Simulation summary

With PET-OMAD-S (machine-learned potential), we obtain for Li6CuAl (P-6m2) a bulk elastic modulus of 25 GPa.
With GFN1-xTB (tight binding), we obtain for ordered Ge₁.₂₅Si₀.₇₅C (Pm) a bulk elastic modulus of 109 GPa.
With DFT-PBE, we obtain for ordered Ta₀.₅Nb₀.₅AsO₅ (P4mm) a bulk elastic modulus of 99 GPa.
Measurements on CdSe (wurtzite, P63mc) find a bulk modulus of 53.7 GPa. Calculations on zinc-blende CdSe (F-43m) with DFT (LDA) yield a bulk elastic modulus of 58 GPa.
With PET-OMat-S (machine-learned potential), we obtain for Al2 As6 B3 Ga1 (Cm) a bulk elastic modulus of 87 GPa.
With SevenNet-l3i5 (machine-learned potential), we obtain for ordered Bi₂P₂Te₁.₅S₁.₅ (P2/m) (remark: doubtful: it relaxed to a cell whose proportions differ from the given one's by over 8%) a bulk elastic modulus of 18 GPa.
Calculations on Hf1 O1 S3 Zr1 (Amm2) with SevenNet-0 (machine-learned potential) yield a bulk elastic modulus of 96 GPa.
With PET-OMAD-S (machine-learned potential), we obtain for SnSi2CGe2 (I-4m2) a bulk elastic modulus of 90 GPa.
With PET-MAD-S 1.6+D3(BJ) (machine-learned potential), we obtain for ordered Mg₀.₅Zn₀.₅Cl₂ (P2/m) a bulk elastic modulus of 28 GPa.
With PET-MAD-S 1.6 (machine-learned potential), we obtain for Ge2 Si2 Ta1 Ti1 (C2) a bulk elastic modulus of 144 GPa.
Calculations on ScNbSi2 (Pmn21) with DFT-PBEsol yield a bulk elastic modulus of 147 GPa.
Calculations on ordered Sn₀.₄Ge₀.₆Se₀.₂Te₀.₈ (Cm) with DFT-PBE yield a bulk elastic modulus of 29 GPa.
With DFT-PBEsol, we obtain for ordered In₀.₅Ga₀.₅Sb (P3m1) a bulk elastic modulus of 46 GPa.
Calculations on Hf2TaC3 (I4/mmm) with MACE-MPA-0 (machine-learned potential) yield a bulk elastic modulus of 319 GPa.
With SevenNet-l3i5 (machine-learned potential), we obtain for ordered Zr₀.₅Ti₀.₅S₂ (P2₁2₁2) a bulk elastic modulus of 74 GPa.
With DFT (LDA), we obtain for HfZr2N3 (P-3m1) a bulk elastic modulus of 290 GPa.
With DFT-PBEsol, we obtain for Ga3AlAs3Sb (Cm) a bulk elastic modulus of 66 GPa.
With DFT-PBEsol, we obtain for ordered Cs₀.₂₅Rb₀.₇₅Cl (Im3̄m) a bulk elastic modulus of 20 GPa.
Calculations on ordered ScAl₀.₅Ga₁.₅As₃ (P31m) with DFT-PBEsol yield a bulk elastic modulus of 63 GPa.
With PET-MAD-S 1.6 (machine-learned potential), we obtain for Al4 Co1 Ru3 (Im3̄m) a bulk elastic modulus of 205 GPa.
With DFT-PBEsol, we obtain for ordered Cd₀.₅Mg₀.₂₅Zn₀.₂₅Se (Pm) a bulk elastic modulus of 53 GPa.
With MACE-MPA-0 (machine-learned potential), we obtain for C5 Ge1 Si4 Sn2 (P3m1) a bulk elastic modulus of 141 GPa.
With DFT-PBEsol, we obtain for ordered CdS₀.₄Se₀.₂Te₀.₄ (R3m) a bulk elastic modulus of 49 GPa.
Experimentally, ZnSiO3 (high-pressure P21/c clinopyroxene) has a bulk modulus of 68 GPa (high-pressure phase, K0 referred to zero pressure). Calculations on zinc metasilicate (ZnSiO₃) (C2/m) with DFT-PBEsol yield a bulk elastic modulus of 180 GPa.